Relaxed structures from a DFT study of these cases:
- C on O's site with added H near the interface of amorphous SiO2 on amorphous InGaZnO4
- C on O's site near the interface of amorphous SiO2 on amorphous InGaZnO4

They can include metastable forms and reference structures, such as a clean host or a free molecule. Learned potentials proposed many of the starting structures, and made any amorphous part.

A periodic cell (CGa20HIn20O149Si35Zn20, charge +7), relaxed in r2SCAN:
246
Lattice="11 0 0 0 11 0 0 0 26.3236" pbc="T T T"
Si 9.245 10.156 0.096
O 7.573 10.093 0.202
O 6.572 1.932 0.354
O 4.449 10.348 0.391
Zn 0.377 5.734 0.51
O 4.46 3.743 0.627
O 1.478 7.411 0.562
Ga 6.145 0.207 0.718
O 9.764 0.608 0.652
Zn 8.581 2.196 0.668
O 1.776 2.466 0.711
O 1.671 10.353 0.719
In 5.341 5.818 0.922
O 9.486 5.911 1.119
O 9.925 9.039 1.084
O 6.683 7.453 1.209
In 0.669 0.953 1.634
Ga 0.775 8.763 1.774
Zn 2.848 3.728 1.854
In 8.671 7.565 1.983
O 0.981 4.793 2.224
O 9.104 2.983 2.342
Zn 4.349 9.743 2.378
O 6.043 0.047 2.527
O 4.359 5.599 2.712
O 2.395 8.691 2.772
Ga 10.587 3.786 2.965
O 10.723 7.61 3.114
O 0.422 10.442 3.14
O 3.318 0.252 3.152
O 6.087 3.048 3.232
Zn 3.447 7.183 3.342
O 0.566 2.231 3.52
O 3.354 3.123 3.618
Zn 7.854 2.587 3.735
O 4.916 8.439 3.741
In 4.866 1.47 3.798
Ga 5.483 4.651 3.832
Zn 0.67 6.066 3.786
O 8.09 8.635 3.799
Zn 7.242 10.413 3.931
O 7.055 5.727 4.032
Ga 2.115 10.156 3.996
Zn 6.484 7.528 4.275
O 8.479 0.846 4.484
O 10.215 4.721 4.592
In 10.588 0.661 4.724
Ga 2.141 2.365 4.708
O 2.34 6.342 4.746
In 9.912 8.331 4.909
O 5.744 10.919 5.22
O 1.789 0.682 5.378
O 2.615 9.158 5.532
O 4.869 4.891 5.598
Zn 4.685 9.19 5.56
In 8.248 5.232 5.652
O 7.394 3.241 5.752
O 4.493 2.188 5.893
Ga 3.05 5.045 5.857
O 10.716 9.918 5.899
O 0.207 7.063 6.14
O 1.906 3.615 6.151
Zn 10.891 3.87 6.321
Ga 1.955 7.607 6.345
O 10.261 1.986 6.357
O 8.636 7.324 6.418
O 5.915 7.811 6.386
In 8.178 1.383 6.563
Ga 5.649 3.5 6.718
Ga 5.001 0.679 6.801
Ga 7.42 8.559 7.188
O 8.097 10.294 7.172
In 2.064 10.543 7.175
O 3.087 6.336 7.255
O 9.488 4.943 7.4
O 4.36 10.066 7.405
Zn 5.165 6.328 7.532
O 6.35 1.609 7.719
O 6.717 4.94 7.691
Ga 10.212 6.743 7.681
Zn 9.943 9.912 7.696
O 4.3 3.922 8.113
O 1.773 8.581 8.051
O 3.04 1.175 8.191
Zn 10.764 1.753 8.275
Ga 2.712 2.98 8.281
O 0.362 10.948 8.53
O 8.896 2.417 8.593
Ga 8.148 4.146 8.578
O 0.925 3.279 8.662
O 9.78 8.253 8.75
O 0.453 6.014 8.879
O 6.909 8.438 9.007
In 5.031 9.279 9.227
In 2.289 6.927 9.305
Ga 6.797 1.274 9.489
O 4.481 7.045 9.467
Zn 1.125 9.68 9.819
Zn 5.061 3.758 9.934
Ga 0.287 4.484 9.937
O 6.895 3.139 10.034
O 5.476 0.218 10.139
O 3.271 9.707 10.173
In 3.427 0.785 10.309
O 9.211 4.63 10.287
In 8.503 8.197 10.329
O 8.26 0.591 10.438
O 3.316 2.855 10.352
In 8.868 2.532 10.851
Ga 5.388 6.69 11.036
O 1.512 8.138 11.002
O 1.568 5.282 11.083
O 1.502 0.146 11.235
O 10.858 2.887 11.197
O 7.211 6.57 11.288
O 4.853 5.003 11.545
O 9.776 7.036 11.682
Zn 2.729 3.97 11.82
Ga 8.687 5.597 11.793
Ga 0.772 1.567 11.975
O 5.028 8.321 11.952
O 8.087 9.189 12.146
In 2.967 9.153 12.213
Zn 8.065 0.147 12.26
In 0.758 6.827 12.401
O 5.617 2.327 12.505
O 3.91 0.173 12.659
Ga 6.387 9.054 12.875
O 8.591 1.899 13.025
O 1.997 2.44 13.049
Si 5.25 0.944 13.214
O 6.425 10.85 13.345
In 5.366 4.151 13.358
O 2.692 7.244 13.357
Zn 8.906 7.864 13.503
O 10.665 8.601 13.482
O 10.74 0.632 13.601
O 8.966 5.475 13.713
O 3.356 4.614 13.822
O 0.666 5.324 13.915
O 1.683 10.011 13.994
Si 9.664 1.816 14.231
Si 0.064 9.98 14.189
In 2.607 0.831 14.285
Si 3.421 6.2 14.326
O 5.092 6.401 14.325
O 10.373 3.263 14.426
O 7.001 8.13 14.394
Zn 1.688 3.679 14.609
Si 10.251 4.909 14.587
O 4.717 1.428 14.727
O 6.788 3.856 15.038
O 4.486 8.864 15.104
Si 5.673 7.687 15.235
H 5.062 0.9 15.504
O 10.109 9.992 15.502
O 9.252 1.372 15.707
O 2.011 2.151 15.799
O 3.058 6.186 15.883
C 7.074 4.279 16.107
O 10.352 5.332 16.141
O 2.745 10.799 16.372
Si 4.023 9.752 16.457
O 5.278 10.752 16.576
Si 9.293 10.962 16.555
O 5.881 7.314 16.775
O 7.737 10.738 16.891
O 4.292 3.984 16.967
O 7.399 4.681 17.124
Si 2.346 1.288 17.157
Si 3.258 5.252 17.226
O 1.721 4.743 17.439
O 6.18 1.953 17.463
Si 6.414 0.327 17.607
Si 0.165 5.333 17.596
O 3.851 8.714 17.632
O 10.071 10.81 17.924
O 3.656 1.691 17.968
Si 4.847 2.782 17.98
O 1.108 1.297 18.117
Si 4.894 7.541 18.107
O 0.305 6.828 18.2
O 4.034 6.183 18.299
O 10.309 4.351 18.515
Si 10.85 0.746 18.988
O 6.154 10.75 19.07
O 5.742 8.124 19.338
O 9.839 1.937 19.365
O 5.185 3.369 19.41
Si 0.788 7.263 19.71
O 2.292 7.886 19.712
Si 10.125 3.453 19.86
Si 5.598 9.601 20.098
O 0.409 10.932 20.221
O 2.924 4.244 20.375
O 10.824 8.378 20.374
O 4.012 9.778 20.355
O 0.822 5.918 20.59
O 0.502 3.384 20.703
Si 4.487 4.01 20.726
O 8.889 4.028 20.725
O 5.18 5.442 21
Si 3.011 8.655 20.965
Si 1.518 4.561 21.117
Si 0.352 9.672 21.228
O 6.367 9.691 21.488
O 1.837 9.367 21.801
O 3.821 7.587 21.869
O 4.657 3.037 21.991
Si 8.562 3.972 22.31
Si 4.862 6.416 22.253
O 10.426 10.05 22.461
O 7.231 3.114 22.582
O 1.759 4.708 22.699
O 6.261 7.063 22.698
O 5.741 0.88 22.861
O 8.711 8.149 22.922
Si 5.799 2.475 22.996
O 9.884 3.381 23.031
O 8.376 5.463 22.974
Si 6.425 10.426 22.955
O 8 10.69 23.236
Si 7.743 6.923 23.29
O 4.228 5.483 23.438
Si 9.201 9.636 23.385
Si 2.744 5.016 23.931
O 5.762 9.562 24.14
O 5.449 2.897 24.525
Si 10.363 3.379 24.573
O 0.514 2.254 24.767
O 2.738 3.656 24.834
O 2.229 6.308 24.776
O 7.594 6.947 24.926
O 9.676 9.714 24.937
O 2.742 9.052 25.134
O 2.8 0.889 25.201
O 10.745 4.867 25.164
Si 2.008 2.321 25.402
O 8.966 3.132 25.404
In 8.595 5.249 25.722
Si 2.673 7.533 25.736
In 6.186 8.397 25.709
Si 2.915 10.446 25.965
Si 5.729 3.227 26.068
O 4.239 7.282 26.228
O 6.695 4.549 26.264

A periodic cell (CGa20HIn20O149Si35Zn20, charge +7), relaxed in r2SCAN:
246
Lattice="11 0 0 0 11 0 0 0 26.3236" pbc="T T T"
Si 9.241 10.144 0.115
O 7.569 10.081 0.208
O 6.567 1.916 0.351
O 4.439 10.345 0.392
Zn 0.373 5.727 0.538
O 4.443 3.727 0.624
O 1.469 7.406 0.565
Ga 6.136 0.193 0.73
O 9.763 0.596 0.661
Zn 8.58 2.18 0.669
O 1.76 2.467 0.708
O 1.662 10.349 0.72
In 5.321 5.808 0.932
O 9.914 9.021 1.099
O 9.484 5.897 1.154
O 6.687 7.425 1.2
In 0.673 0.945 1.65
Ga 0.763 8.751 1.794
Zn 2.832 3.724 1.868
In 8.663 7.55 2.014
O 0.97 4.78 2.239
O 9.09 2.974 2.341
Zn 4.337 9.721 2.382
O 6.035 0.021 2.533
O 4.332 5.571 2.709
O 2.392 8.674 2.77
Ga 10.573 3.769 2.977
O 3.306 0.233 3.146
O 10.717 7.595 3.127
O 0.414 10.419 3.141
O 6.074 3.019 3.216
Zn 3.431 7.162 3.356
O 0.556 2.211 3.52
O 3.344 3.094 3.616
Zn 7.842 2.566 3.739
O 4.907 8.412 3.736
In 4.855 1.444 3.807
Ga 5.466 4.619 3.824
Zn 0.646 6.044 3.822
O 8.074 8.613 3.813
O 7.038 5.699 4.024
Ga 2.109 10.139 4
Zn 7.226 10.392 3.95
Zn 6.467 7.497 4.298
O 8.472 0.821 4.485
O 10.196 4.701 4.597
In 10.58 0.638 4.731
Ga 2.136 2.346 4.719
O 2.331 6.319 4.755
In 9.902 8.316 4.922
O 5.727 10.893 5.228
O 1.781 0.658 5.376
O 2.6 9.131 5.529
O 4.853 4.855 5.583
Zn 4.67 9.164 5.561
O 7.382 3.204 5.734
In 8.209 5.21 5.67
O 4.473 2.154 5.888
Ga 3.043 5.024 5.872
O 10.71 9.899 5.912
O 1.887 3.6 6.146
O 0.197 7.038 6.136
Zn 10.873 3.851 6.329
O 10.256 1.964 6.356
O 8.625 7.302 6.412
Ga 1.946 7.582 6.352
O 5.901 7.778 6.377
In 8.172 1.361 6.571
Ga 5.635 3.466 6.705
Ga 4.975 0.649 6.82
Ga 7.405 8.535 7.176
O 8.089 10.267 7.169
In 2.049 10.511 7.174
O 3.09 6.32 7.261
O 9.471 4.921 7.405
O 4.345 10.022 7.404
O 6.719 4.932 7.633
Zn 5.161 6.294 7.555
O 6.335 1.594 7.711
Ga 10.198 6.72 7.678
Zn 9.93 9.886 7.712
O 4.293 3.902 8.1
O 1.755 8.551 8.05
O 3.049 1.147 8.168
Zn 10.76 1.733 8.278
Ga 2.709 2.951 8.297
O 0.355 10.925 8.532
O 8.907 2.401 8.588
Ga 8.123 4.124 8.578
O 0.922 3.259 8.668
O 9.76 8.219 8.757
O 0.444 5.99 8.864
O 6.889 8.37 8.979
In 5.016 9.201 9.221
In 2.275 6.904 9.317
Ga 6.775 1.272 9.493
O 4.463 6.957 9.522
Zn 1.115 9.664 9.827
O 6.904 3.176 9.944
Zn 5.054 3.741 9.923
Ga 0.254 4.471 9.93
O 5.475 0.151 10.068
O 3.261 9.658 10.158
In 3.446 0.736 10.286
O 3.309 2.812 10.325
O 9.204 4.633 10.31
In 8.462 8.127 10.319
O 8.234 0.612 10.452
In 8.851 2.539 10.856
O 1.494 8.128 11.005
O 1.541 5.291 11.066
Ga 5.346 6.588 11.12
O 1.517 0.143 11.217
O 10.848 2.881 11.197
O 7.181 6.509 11.281
O 4.797 4.882 11.605
Zn 2.724 3.997 11.748
O 9.735 7.025 11.741
Ga 8.654 5.568 11.847
Ga 0.795 1.571 11.948
O 5.026 8.272 11.956
O 8.059 9.194 12.097
O 5.819 2.113 12.163
In 2.976 9.128 12.213
Zn 8.021 0.163 12.268
In 0.747 6.829 12.405
O 3.959 0.079 12.622
Ga 6.377 9.035 12.866
O 8.611 1.907 13.042
O 2.023 2.466 12.999
Si 5.294 0.916 13.113
In 5.152 3.692 13.33
O 2.697 7.236 13.351
O 10.703 8.664 13.437
O 6.434 10.806 13.413
Zn 8.929 7.953 13.466
O 10.774 0.653 13.601
O 8.95 5.407 13.736
O 3.35 4.628 13.877
O 0.651 5.332 13.904
O 1.746 10.071 13.989
In 2.735 0.895 14.246
Si 9.693 1.818 14.231
Si 0.133 10.021 14.167
Si 3.468 6.218 14.325
O 4.698 1.785 14.39
O 5.1 6.474 14.353
O 7.047 8.149 14.396
O 10.412 3.253 14.474
Zn 1.685 3.687 14.556
Si 10.252 4.903 14.591
O 6.764 3.948 14.877
O 4.55 8.935 15.109
Si 5.708 7.725 15.232
O 10.193 9.992 15.501
O 9.262 1.354 15.707
O 2.032 2.178 15.788
C 7.056 4.353 15.939
O 3.049 6.241 15.881
O 10.364 5.358 16.141
O 2.789 10.835 16.348
Si 4.087 9.823 16.436
Si 9.374 10.947 16.542
O 5.312 10.854 16.587
O 5.921 7.375 16.786
O 7.819 10.7 16.931
O 4.279 4.041 16.995
O 7.382 4.71 16.979
Si 2.379 1.298 17.115
Si 3.24 5.338 17.222
O 1.725 4.802 17.481
Si 6.467 0.193 17.613
O 6.308 1.987 17.644
Si 0.162 5.383 17.593
O 3.916 8.801 17.636
O 3.727 1.681 17.923
O 10.156 10.823 17.913
Si 4.763 2.872 18.019
Si 4.922 7.594 18.097
O 1.2 1.312 18.152
H 7.004 2.4 18.193
O 0.294 6.88 18.199
O 4.044 6.245 18.293
O 10.3 4.407 18.52
Si 10.908 0.773 18.98
O 6.213 10.733 19.104
O 9.871 1.97 19.294
O 5.215 3.395 19.433
O 5.765 8.127 19.361
Si 0.797 7.306 19.704
O 2.299 7.935 19.702
Si 10.142 3.478 19.841
Si 5.624 9.584 20.139
O 0.405 10.982 20.253
O 2.942 4.25 20.369
O 10.836 8.415 20.382
O 4.043 9.797 20.379
O 0.852 5.948 20.569
O 0.513 3.41 20.687
O 8.876 3.985 20.702
Si 4.494 4.037 20.765
O 5.194 5.461 21.022
Si 3.019 8.682 20.969
Si 1.53 4.588 21.107
Si 0.36 9.706 21.244
O 6.397 9.69 21.519
O 1.851 9.404 21.804
O 3.815 7.595 21.866
O 4.663 3.033 21.998
Si 8.56 3.979 22.296
Si 4.86 6.438 22.276
O 10.436 10.062 22.483
O 7.229 3.12 22.575
O 1.766 4.725 22.686
O 6.251 7.091 22.726
O 5.75 0.882 22.863
O 8.367 5.49 22.885
O 8.705 8.167 22.927
Si 5.807 2.475 23.012
O 9.881 3.408 23.027
Si 6.443 10.432 22.986
Si 7.749 6.928 23.286
O 8.015 10.71 23.261
O 4.222 5.487 23.44
Si 9.209 9.644 23.407
Si 2.736 5.02 23.938
O 5.776 9.569 24.163
O 5.451 2.901 24.531
Si 10.351 3.388 24.577
O 0.504 2.263 24.756
O 2.727 3.654 24.824
O 2.22 6.313 24.773
O 7.611 6.92 24.92
O 9.682 9.703 24.956
O 2.735 9.05 25.136
O 2.787 0.887 25.2
O 10.73 4.871 25.179
Si 1.995 2.32 25.403
O 8.952 3.127 25.399
Si 2.664 7.533 25.743
In 6.196 8.38 25.718
In 8.586 5.238 25.77
Si 2.906 10.445 25.971
Si 5.721 3.215 26.084
O 4.233 7.275 26.224
O 6.684 4.538 26.283

A periodic cell (CGa20HIn20O149Si35Zn20, charge +7), relaxed in r2SCAN:
246
Lattice="11 0 0 0 11 0 0 0 26.3236" pbc="T T T"
Si 9.251 10.169 0.098
O 7.578 10.107 0.201
O 6.577 1.945 0.345
O 4.46 10.357 0.389
Zn 0.376 5.741 0.537
O 4.461 3.748 0.623
O 1.476 7.421 0.563
Ga 6.152 0.222 0.727
O 9.772 0.617 0.661
Zn 8.588 2.205 0.682
O 1.782 2.481 0.718
O 1.681 10.367 0.724
In 5.338 5.827 0.92
O 9.482 5.917 1.133
O 9.927 9.041 1.078
O 6.683 7.458 1.204
In 0.68 0.961 1.646
Ga 0.775 8.767 1.787
Zn 2.854 3.739 1.871
In 8.671 7.574 1.992
O 0.978 4.794 2.24
O 9.106 2.983 2.357
Zn 4.361 9.734 2.38
O 6.054 0.042 2.531
O 4.355 5.584 2.707
O 2.402 8.684 2.768
Ga 10.59 3.779 2.988
O 10.726 7.609 3.119
O 0.429 10.433 3.139
O 3.328 0.241 3.151
O 6.092 3.031 3.225
Zn 3.445 7.172 3.347
O 0.572 2.222 3.529
O 3.357 3.111 3.626
O 4.92 8.423 3.735
In 4.872 1.457 3.809
Zn 7.859 2.578 3.754
Ga 5.488 4.636 3.824
Zn 0.659 6.061 3.813
O 8.091 8.626 3.807
Zn 7.247 10.406 3.946
O 7.059 5.711 4.033
Ga 2.125 10.147 3.997
Zn 6.484 7.51 4.282
O 8.489 0.831 4.497
O 10.218 4.711 4.612
In 10.596 0.645 4.735
Ga 2.15 2.351 4.721
O 2.345 6.325 4.75
In 9.915 8.32 4.92
O 5.747 10.896 5.226
O 1.797 0.663 5.378
O 2.615 9.138 5.529
O 4.872 4.862 5.586
Zn 4.684 9.17 5.559
O 7.404 3.214 5.745
In 8.227 5.223 5.681
O 4.495 2.159 5.896
Ga 3.062 5.032 5.863
O 10.724 9.903 5.913
O 0.213 7.045 6.143
O 1.919 3.599 6.167
Zn 10.891 3.857 6.342
Ga 1.962 7.588 6.35
O 10.28 1.969 6.366
O 8.645 7.314 6.42
O 5.915 7.786 6.374
In 8.196 1.37 6.583
Ga 5.654 3.474 6.71
Ga 5.007 0.652 6.816
Ga 7.417 8.545 7.173
O 8.105 10.274 7.176
In 2.063 10.517 7.175
O 3.108 6.327 7.257
O 9.489 4.933 7.42
O 4.361 10.034 7.405
O 6.737 4.941 7.637
Zn 5.179 6.302 7.551
O 6.356 1.6 7.719
Ga 10.223 6.727 7.691
Zn 9.944 9.885 7.715
O 4.31 3.903 8.107
O 1.772 8.555 8.051
O 3.046 1.154 8.175
Zn 10.777 1.735 8.293
Ga 2.716 2.961 8.259
O 0.367 10.925 8.537
O 8.924 2.409 8.597
Ga 8.139 4.131 8.587
O 0.935 3.267 8.67
O 9.787 8.223 8.776
O 0.469 5.994 8.881
O 6.902 8.379 8.978
In 5.033 9.213 9.223
In 2.299 6.911 9.315
Ga 6.787 1.285 9.506
O 4.479 6.958 9.521
Zn 1.122 9.654 9.825
Zn 5.063 3.738 9.932
Ga 0.277 4.467 9.945
O 6.921 3.192 9.95
O 5.483 0.164 10.073
O 3.277 9.657 10.159
In 3.447 0.739 10.283
O 3.328 2.811 10.344
O 9.236 4.635 10.33
In 8.47 8.128 10.324
O 8.243 0.627 10.468
In 8.871 2.548 10.87
O 1.508 8.121 11.01
O 1.541 5.271 11.103
Ga 5.36 6.593 11.119
O 1.532 0.107 11.235
O 10.876 2.844 11.199
O 7.195 6.505 11.262
O 4.819 4.89 11.618
Zn 2.743 3.979 11.762
O 9.728 7.037 11.784
Ga 8.659 5.567 11.861
Ga 0.791 1.522 11.974
O 5.027 8.271 11.96
O 8.056 9.21 12.089
O 5.855 2.127 12.167
In 2.979 9.138 12.218
Zn 8.038 0.182 12.287
In 0.748 6.831 12.412
O 3.982 0.087 12.636
Ga 6.372 9.054 12.86
O 2.02 2.411 13.032
Si 5.318 0.933 13.115
O 8.638 1.922 13.066
In 5.219 3.72 13.339
O 2.7 7.213 13.352
O 6.45 10.817 13.421
Zn 8.929 8.003 13.468
O 10.714 8.679 13.47
O 10.783 0.649 13.623
O 8.922 5.329 13.73
O 3.347 4.586 13.876
O 0.625 5.356 13.927
O 1.762 10.082 14.016
Si 0.147 10.028 14.213
In 2.789 0.886 14.287
Si 9.71 1.818 14.262
Si 3.461 6.182 14.315
O 4.728 1.808 14.388
O 5.097 6.412 14.356
O 7.03 8.129 14.367
O 10.47 3.244 14.501
Zn 1.623 3.667 14.49
Si 10.229 4.898 14.605
O 6.772 3.849 14.966
O 4.497 8.861 15.078
Si 5.698 7.694 15.208
O 10.221 10.013 15.552
O 9.304 1.371 15.74
O 2.303 2.276 15.878
O 3.023 6.18 15.874
C 7.034 4.277 16.032
O 10.319 5.36 16.154
H 3.54 3.28 16.359
Si 4.048 9.74 16.428
O 2.763 10.803 16.374
O 5.276 10.729 16.571
Si 9.325 10.949 16.565
O 5.93 7.349 16.758
O 7.755 10.705 16.819
O 4.117 3.865 16.956
O 7.313 4.687 17.063
Si 2.388 1.246 17.18
Si 3.16 5.347 17.25
Si 6.43 0.27 17.546
O 6.195 1.919 17.513
O 1.669 4.811 17.52
Si 0.092 5.391 17.617
O 3.845 8.674 17.59
O 1.057 1.282 18.004
O 10.011 10.797 17.987
O 3.645 1.63 18.11
Si 4.879 2.655 18.096
Si 4.936 7.55 18.07
O 0.256 6.885 18.214
O 4.12 6.137 18.256
O 10.25 4.405 18.537
Si 10.843 0.764 18.974
O 6.213 10.723 19.038
O 5.754 8.114 19.327
O 9.856 1.971 19.351
O 5.184 3.474 19.39
Si 0.776 7.307 19.718
O 2.3 7.884 19.705
Si 10.114 3.482 19.868
Si 5.625 9.6 20.073
O 0.457 10.995 20.214
O 4.033 9.788 20.302
O 2.926 4.305 20.381
O 10.838 8.444 20.373
O 0.8 5.958 20.596
O 0.507 3.423 20.686
O 8.879 4.032 20.746
Si 4.485 4.074 20.744
Si 3.032 8.681 20.941
O 5.196 5.492 21.009
Si 1.508 4.606 21.121
Si 0.38 9.733 21.225
O 6.365 9.694 21.477
O 1.869 9.413 21.776
O 3.84 7.628 21.866
O 4.673 3.056 21.966
Si 8.566 3.991 22.333
Si 4.873 6.458 22.27
O 10.45 10.095 22.46
O 7.231 3.138 22.607
O 1.752 4.736 22.7
O 6.273 7.089 22.726
O 5.746 0.894 22.829
O 8.732 8.177 22.913
Si 6.435 10.439 22.94
Si 5.8 2.486 22.994
O 9.891 3.401 23.045
O 8.385 5.49 22.978
O 8.011 10.714 23.204
Si 7.766 6.954 23.302
O 4.221 5.504 23.427
Si 9.217 9.668 23.376
Si 2.739 5.039 23.935
O 5.783 9.582 24.134
O 5.428 2.891 24.519
Si 10.369 3.395 24.59
O 0.521 2.269 24.774
O 2.735 3.677 24.831
O 2.229 6.335 24.769
O 7.627 6.983 24.936
O 9.68 9.748 24.93
O 2.745 9.07 25.137
O 2.809 0.907 25.206
O 10.752 4.882 25.179
Si 2.015 2.338 25.411
O 8.972 3.146 25.416
In 8.596 5.264 25.734
Si 2.672 7.551 25.741
In 6.191 8.418 25.714
Si 2.923 10.463 25.972
Si 5.725 3.234 26.061
O 6.683 4.567 26.23
O 4.239 7.295 26.224

A periodic cell (CGa20HIn20O149Si35Zn20, charge +6, net moment 1 μB), relaxed in r2SCAN:
246
Lattice="11 0 0 0 11 0 0 0 26.3236" pbc="T T T"
Si 9.274 10.109 0.043
O 7.603 10.033 0.158
O 6.58 1.863 0.355
O 4.426 10.319 0.366
Zn 0.415 5.714 0.51
O 9.783 0.55 0.627
O 1.493 7.389 0.565
Ga 6.144 0.124 0.671
Zn 8.572 2.1 0.662
O 1.824 2.408 0.708
O 4.487 3.702 0.653
O 1.658 10.314 0.664
In 5.341 5.773 0.952
O 9.93 8.966 1.019
O 9.526 5.831 1.193
O 6.718 7.378 1.183
In 0.689 0.919 1.607
Ga 0.751 8.748 1.748
Zn 2.834 3.731 1.838
In 8.692 7.521 1.976
O 0.979 4.748 2.203
O 9.046 2.945 2.312
Zn 4.273 9.693 2.313
O 6.015 10.964 2.478
O 4.238 5.536 2.671
O 2.349 8.668 2.743
Ga 10.531 3.768 2.897
O 3.257 0.201 3.11
O 10.689 7.597 3.105
O 0.38 10.408 3.08
O 6.035 2.976 3.204
Zn 3.347 7.132 3.32
O 0.519 2.2 3.448
O 3.353 3.058 3.572
O 4.841 8.375 3.639
In 4.829 1.383 3.745
Zn 7.806 2.557 3.718
Ga 5.317 4.534 3.805
Zn 0.6 6.023 3.757
O 8.034 8.556 3.777
Zn 7.213 10.354 3.891
O 6.91 5.63 3.968
Ga 2.05 10.119 3.982
Zn 6.39 7.447 4.16
O 8.431 0.8 4.43
O 10.117 4.723 4.49
Ga 2.092 2.332 4.641
In 10.537 0.631 4.66
O 2.242 6.334 4.737
In 9.847 8.272 4.905
O 5.693 10.807 5.16
O 1.742 0.647 5.326
O 2.514 9.094 5.496
Zn 4.558 9.112 5.464
O 4.737 4.822 5.567
In 8.117 5.203 5.588
O 7.332 3.168 5.731
O 4.442 2.107 5.845
Ga 2.921 5.009 5.845
O 10.718 9.872 5.811
O 1.755 3.609 5.976
Zn 10.8 3.856 6.214
O 0.093 7.042 6.19
O 5.781 7.718 6.25
O 10.221 1.951 6.286
O 8.524 7.295 6.406
Ga 1.851 7.571 6.365
In 8.157 1.322 6.538
Ga 4.976 0.598 6.724
Ga 5.554 3.444 6.677
Ga 7.25 8.569 7
O 8.123 10.215 6.993
In 1.991 10.532 7.154
O 9.41 4.897 7.264
O 2.945 6.253 7.261
O 4.197 10.047 7.285
Zn 5.037 6.272 7.498
O 6.647 4.904 7.573
Zn 9.949 9.81 7.594
O 6.315 1.479 7.667
Ga 10.031 6.725 7.699
O 1.719 8.553 8.044
O 4.271 3.845 8.103
Zn 10.786 1.742 8.203
O 2.916 1.131 8.257
Ga 2.694 2.933 8.443
Ga 8.088 4.043 8.406
O 8.903 2.332 8.534
O 0.271 10.903 8.478
O 0.891 3.316 8.588
O 6.64 8.682 8.746
O 9.609 8.274 8.821
O 0.233 6.05 8.954
In 4.699 9.228 9.132
In 2.119 6.907 9.351
O 4.326 7.054 9.394
Ga 6.593 1.192 9.479
O 6.858 3.051 9.857
Ga 0.227 4.444 9.916
Zn 1.009 9.731 9.894
O 5.29 0.099 10.033
Zn 5.03 3.725 9.957
O 9.077 4.628 10.005
In 8.158 9.067 10.034
O 3.051 9.695 10.231
O 8.1 0.395 10.346
In 3.297 0.775 10.41
O 3.216 2.871 10.36
In 8.745 2.495 10.745
O 7.106 6.941 10.792
O 1.537 5.291 11.021
Ga 5.282 6.693 10.957
O 1.353 8.113 11.049
O 10.706 2.961 11.13
Ga 8.521 5.945 11.077
O 1.298 0.305 11.158
O 4.87 4.989 11.446
Zn 2.799 4.083 11.848
O 4.926 8.294 11.913
Ga 0.678 1.714 12.022
O 5.582 2.095 11.99
O 8.04 9.216 12.09
Zn 7.944 0.178 12.307
In 2.867 9.112 12.303
O 9.585 6.432 12.374
In 0.673 6.764 12.442
O 3.777 0.103 12.595
Ga 6.316 9.038 12.793
O 8.423 1.951 12.888
Si 5.137 0.956 13.038
O 1.903 2.551 13.082
O 10.572 8.798 13.214
In 5.522 3.82 13.306
O 6.281 10.823 13.274
O 2.613 7.254 13.437
O 10.603 0.822 13.517
Zn 8.89 7.87 13.583
O 3.447 4.669 13.703
O 0.696 5.315 13.967
Si 10.953 10.129 14.026
O 1.575 10.199 13.977
Si 9.472 1.984 14.136
In 2.666 0.968 14.321
O 4.645 1.786 14.346
O 9.943 3.516 14.281
Si 3.473 6.202 14.326
O 6.999 8.233 14.338
O 5.056 6.592 14.39
Zn 1.901 3.824 14.684
Si 10.415 4.962 14.871
O 9.258 6.162 14.974
O 4.502 9.032 15.105
Si 5.679 7.849 15.222
O 9.94 10.049 15.302
O 7.256 3.791 15.442
O 9.12 1.451 15.598
O 2.072 2.299 15.876
O 3.024 5.96 15.873
H 9.101 6.414 15.897
O 0.011 4.801 16.337
O 2.871 10.961 16.381
Si 9.34 0.064 16.453
C 7.462 4.324 16.46
Si 4.15 9.918 16.479
O 5.461 10.795 16.64
O 6.003 7.537 16.759
O 4.619 4.055 16.98
O 7.927 10.773 17.136
Si 2.515 1.436 17.199
Si 3.515 5.232 17.27
O 7.691 4.884 17.444
O 6.423 2.006 17.608
O 3.92 8.841 17.638
O 10.451 10.996 17.581
Si 6.532 0.376 17.694
O 2.132 4.611 17.841
Si 0.564 5.085 17.84
O 3.865 1.796 17.957
Si 5.083 2.846 18.008
Si 5.004 7.691 18.077
O 4.234 6.29 18.246
O 1.384 1.426 18.301
O 0.507 6.651 18.266
O 10.576 4.193 18.703
Si 0.06 0.712 18.895
O 6.188 10.837 19.172
O 9.983 1.775 19.443
O 5.828 8.209 19.353
O 5.309 3.446 19.465
Si 0.906 7.133 19.785
O 2.397 7.781 19.816
Si 10.261 3.272 19.988
O 0.506 10.699 20.026
Si 5.64 9.651 20.142
O 10.886 8.216 20.414
O 4.05 9.765 20.437
O 3.004 4.197 20.486
O 8.96 3.855 20.743
O 0.888 5.794 20.678
Si 4.577 4.021 20.776
O 0.599 3.228 20.898
Si 3.07 8.627 21.043
O 5.232 5.468 21.085
Si 1.594 4.452 21.221
Si 0.387 9.577 21.171
O 6.401 9.673 21.546
O 1.848 9.323 21.832
O 4.739 3.03 22.03
O 3.873 7.603 22.007
Si 8.611 3.927 22.315
Si 4.909 6.418 22.347
O 10.411 10.063 22.336
O 7.293 3.079 22.656
O 1.811 4.647 22.796
O 6.299 7.064 22.833
O 5.77 0.86 22.914
O 8.423 5.459 22.853
O 8.756 8.142 22.908
Si 5.853 2.452 23.039
Si 6.46 10.411 22.999
O 9.924 3.372 23.071
Si 7.83 6.89 23.29
Si 9.249 9.636 23.34
O 8.035 10.682 23.271
O 4.289 5.46 23.523
Si 2.812 4.965 23.998
O 5.795 9.569 24.203
O 5.479 2.878 24.558
Si 10.398 3.354 24.605
O 0.553 2.233 24.776
O 2.261 6.24 24.84
O 2.811 3.601 24.885
O 7.744 6.888 24.935
O 9.76 9.711 24.885
O 2.754 8.996 25.107
O 2.811 0.837 25.154
O 10.764 4.842 25.196
Si 2.049 2.272 25.403
O 9.007 3.085 25.436
In 6.254 8.298 25.671
In 8.626 5.178 25.804
Si 2.701 7.497 25.753
Si 2.913 10.4 25.925
Si 5.754 3.182 26.103
O 4.269 7.258 26.242
O 6.72 4.503 26.31
